LAK with a full core hole on r2SCAN geometries predicts that an O atom (neighbours Zn at 2.06 Å (which has 4 O), In at 2.09 Å (4 O), In at 2.12 Å (5 O); 2.04 Å from the defect) at an O vacancy (charge +2; the missing O was bonded to 4 In; nearest metals In at 1.8 Å, In at 2.2 Å, In at 2.2 Å, In at 2.8 Å and In at 3.6 Å) in amorphous mixed oxide of indium, gallium and zinc in the atomic proportions 5:1:6 (convolved with a 1 eV broadening function, energies calibrated on the observed peak of ZnO) (remark: such values missed their lab check; a learned potential made the glass; includes a lasting rearrangement of the glass) has an onset of the O K-edge absorption (where the cross-section reaches 0.25 Mb) of 530.32 eV, a centroid of the O K-edge absorption (over 528 to 548 eV) of 538.09 eV, a peak energy of the O K-edge absorption (1st of 3 peaks) of 532.5 eV, a peak energy of the O K-edge absorption (2nd of 3 peaks) of 538.1 eV and a peak energy of the O K-edge absorption (3rd of 3 peaks) of 542.7 eV.

r2SCAN with HSE06 band edges predicts that Mn on Zr's site in ZrO2 in Pca21 (with the pure elements as reservoirs) (remark: not checked against measurements) has a formation energy with Fermi level in mid gap of 5.89 eV and a most stable charge with Fermi level in mid gap of -1 e.

hybrid DFT (HSE06) gives H_i–Mg_Hf in ZrHfO4 in No. 7 (ordered alloy, ground-state structure in each charge state) (remark: the pair may not be bound; not checked against measurements) a transition level above the valence band top at a hydrostatic volume change of -1.5% (-1/-3) of 4.491 eV, a transition level above the valence band top at a hydrostatic volume change of +1.5% (-1/-3) of 4.405 eV, a transition level above the valence band top at -2% biaxial strain in the (001) plane (-1/-3) of 4.468 eV, a transition level above the valence band top at +2% biaxial strain in the (001) plane (-1/-3) of 4.411 eV, a transition level above the valence band top at -1% strain under uniaxial stress along [100] (-1/-3) of 4.418 eV and a transition level above the valence band top at +1% strain under uniaxial stress along [100] (-1/-3) of 4.467 eV.

ωB97X-D3(BJ) predicts that gaseous YHCl2⁺ (doublet, cation of: dichlorohydridoyttrium) has a Hirshfeld charge on the Y atom of 1.16 e, a Hirshfeld charge on the H atom of 0.17 e, a Hirshfeld charge on each Cl atom of -0.16 e, a Hirshfeld spin population on the Y atom of 0.18, a Hirshfeld spin population on the H atom of 0.82 and a Hirshfeld spin population on each Cl atom of 0.00.

r2SCAN on r2SCAN+rVV10 geometries predicts that reacted MoO2Cl2 (split into ClMoO2 (on Hf and O) and Cl (on Hf)) on bare m-HfO2(001) surface (coverage 0.95 × 10¹⁴ cm⁻²) (remark: the surface is metastable, as it has a lower form; other products may be lower) has a shift of the vacuum level by the adsorbate (relative to the adsorbate-free surface) of 1.11 eV.

r2SCAN ΔSCF gives O_i in 4H-SiC (4H polytype, charge -2, atom: Si with 1 O at 1.77 Å and 4 C at 1.95 to 1.98 Å, 1.8 Å from the defect) (remark: such values missed their lab check; the frozen core may make Si's shifts 10 to 20% too large) a core-level Si 2p binding-energy shift (relative to the same site in the perfect crystal) of -0.81 eV, a core-level Si 2p binding-energy shift (relative to the mean over Si's sites in the perfect crystal) of -0.79 eV, an initial-state part of the Si 2p shift (relative to the same site in the perfect crystal) of -0.75 eV and a final-state (screening) part of the Si 2p shift (relative to the same site in the perfect crystal) of -0.06 eV.

r2SCAN+rVV10 gives COS adsorbed on bare RuAl(110) (coverage 1.00 per nm², intact) (remark: at best metastable, as a reacted form is lower in r2SCAN+rVV10) a deformation energy of the surface of 0.26 eV, a deformation energy of the adsorbate of 3.27 eV, an interaction energy of the deformed adsorbate and surface of -5.47 eV, a nonlocal dispersion term of the adsorption energy of -0.32 eV, a zero-point energy change on adsorption of -0.02 eV and a highest harmonic wavenumber of the adsorbate of 1194 cm-1.

PBEsol ΔSCF on r2SCAN+rVV10 geometries predicts that a surface O atom (bonded to Si, and to Si of the adsorbate; level with the adsorbate-free surface's top heavy atom) beside the adsorbed product of the step O-SiMe2(NMe2)* + O3 → O-SiMe(NMe2)(CH2-OOOH)* (earlier: SiMe2(NMe2)2 binds at O-H and loses NMe2 as HNMe2) on low-cristobalite SiO2 (101) facet terminated by single silanols at 4.9/nm² (coverage 0.61 × 10¹⁴ cm⁻²) (remark: its lab check passed, but had no case like this; the product may have lower forms) has a core-level O 1s binding energy (from the vacuum level of the adsorbate-free surface, calibrated to one measured line) of 537.79 eV and a core-level O 1s binding-energy shift (relative to the substrate's own line) of -0.15 eV.

DFT (r2SCAN) predicts that an O atom (neighbours Ga at 1.94 Å (which has 3 O), Zn at 1.94 Å (5 O), In at 2.18 Å (6 O), In at 2.20 Å (6 O); 3.75 Å from the defect) at an O vacancy holding one H (charge -1; as H on metal; the missing O was bonded to 1 In, 2 Ga and 1 Zn; nearest metals Ga at 2.0 Å, Zn at 2.0 Å, Ga at 2.2 Å, In at 2.4 Å and Zn at 3.3 Å) in amorphous InGaZnO4 (remark: such values missed their lab check; a learned potential made the glass; it may ionize in a larger cell; metals trap two of the electrons, and in HSE06 such forms are almost never as stable as charge +1) has a quadrupole coupling C_Q of ¹⁷O of -2.32 MHz and a field-gradient asymmetry η of 0.61.

DD-PBE0 on HSE06 geometries predicts that C_i–B_Si in c-Si (charge 0, spin 1/2, about C2v symmetry, nucleus: Si with 1 B at 2.04 Å and 3 Si at 2.34 to 2.39 Å, 2.97 Å from the atom with the most spin, mean of 2 alike) (remark: the isotropic part lacks core polarization) has an isotropic ²⁹Si hyperfine coupling a of -121 MHz and an axial ²⁹Si hyperfine coupling b (A∥ = a + 2b) of -7.61 MHz.

r2SCAN-D4/SMD//B3LYP-D4 gives the cleavage of the Ge–Sn bond by aqueous HF2⁻ in the GeH2(OH)-SnH3 cluster model of GeSn (direct mechanism with no adduct intermediate, 3 additional explicit waters, etchant concentration 1 mol/L) (remark: this method missed its lab check; no saddle was found, so a constrained structure stands in for it) a Gibbs energy of the first transition state relative to the separated reactants (Ge-F forms and Ge-Sn breaks, 25 °C) of 95.5 kJ/mol.

r2SCAN+rVV10 gives an Al atom (bonded to 3 Cl, and to Ni of the surface) of intact adsorbed AlCl3 on clean NiAl(110) (coverage 1.08 × 10¹⁴ cm⁻²) a shortest bond length Al-Cl of 2.11 Å, a longest bond length Al-Cl of 2.25 Å, a bond length Al-Ni (to the surface) of 2.32 Å and a height above the adsorbate-free surface's top heavy atom of 2.1 Å.